r2SCAN on HSE06 geometries gives the complex formed by a Zn substitutional and Cu in an interstitial position in diamond cubic elemental silicon (charge 0, spin 1/2, about Cs symmetry, nucleus: Si with 4 Si at 2.36 to 2.37 Å, 2.36 Å from the atom with the most spin, mean of 2 alike) a net spin within the atom's Voronoi cell of 0.028 electrons.
r2SCAN on HSE06 geometries gives the complex formed by F in an interstitial position and H in an interstitial position in baddeleyite-type hafnium(IV) oxide (charge -1, spin 1/2, about C1 symmetry, nucleus: Hf with 7 O at 2.07 to 2.25 Å, 3.19 Å from the atom with the most spin) (remark: this charge is never the stable one) a net spin within the atom's Voronoi cell of 0.152 electrons.
PBEsol on HSE06 geometries gives a substitutional C impurity at the O site in α-quartz silicon(IV) oxide [P3221, trigonal] (charge -1, spin 1/2, about C1 symmetry, nucleus: Si with 3 O at 1.64 to 1.65 Å and 1 C at 1.74 Å, 1.74 Å from the atom with the most spin) a net spin within the atom's Voronoi cell of 0.043 electrons.
r2SCAN on HSE06 geometries predicts that Mn on Si's site in beta-Si3N4 [P63/m] (charge +1, spin 1, about Cs symmetry, nucleus: Si with 4 N at 1.72 to 1.76 Å, 3.09 Å from the atom with the most spin, mean of 2 alike) has a net spin within the atom's Voronoi cell of 0.009 electrons.
r2SCAN on HSE06 geometries gives the complex formed by a substitutional Mg impurity at the Si site and a C vacancy in 4H-carborundum (4H polytype, charge -1, spin 1/2, on the hexagonal site of C and the quasi-cubic site of Si, about Cs symmetry, nucleus: Si with 4 C at 1.88 to 1.89 Å, 3.03 Å from the atom with the most spin, mean of 2 alike) a net spin within the atom's Voronoi cell of 0.016 electrons.